First-principles data

| Formula | Symmetry | Theory | Result |
|---|---|---|---|
| La5Au4In | P4/mmm | r2SCAN | Fermi-level DOS projected onto La 5d orbitals (per eV per La atom) 0.96; Fermi-level DOS projected onto La 4f orbitals (per eV per La atom) 0.11; Fermi-level DOS projected onto Au 5d orbitals (per eV per Au atom) 0.082; Fermi-level DOS projected onto In 5s orbitals (per eV per In atom) 0.039; Fermi-level DOS projected onto In 5p orbitals (per eV per In atom) 0.29 |
| Y2RuIr3Si4 | P-4m2 | r2SCAN | Fermi-level DOS projected onto Y 4d orbitals (per eV per Y atom) 0.63; Fermi-level DOS projected onto Ru 4d orbitals (per eV per Ru atom) 0.40; Fermi-level DOS projected onto Ir 5d orbitals (per eV per Ir atom) 0.32; Fermi-level DOS projected onto Si 3p orbitals (per eV per Si atom) 0.28 |
| TaMnCo4 | F-43m | r2SCAN | Fermi-level DOS projected onto Ta 5d orbitals (per eV per Ta atom) 0.70; Fermi-level DOS projected onto Mn 3d orbitals (per eV per Mn atom) 0.35; Fermi-level DOS projected onto Co 3d orbitals (per eV per Co atom) 0.83 |
| TlCuSbTe3 | P21/m | r²SCAN+rVV10 | Fermi-level DOS projected onto Tl 6s orbitals (per eV per Tl atom) 0.090; Fermi-level DOS projected onto Tl 6p orbitals (per eV per Tl atom) 0.080; Fermi-level DOS projected onto Cu 3d orbitals (per eV per Cu atom) 0.26; Fermi-level DOS projected onto Sb 5s orbitals (per eV per Sb atom) 0.17; Fermi-level DOS projected onto Sb 5p orbitals (per eV per Sb atom) 0.055; Fermi-level DOS projected onto Te 5s orbitals (per eV per Te atom) 0.006 |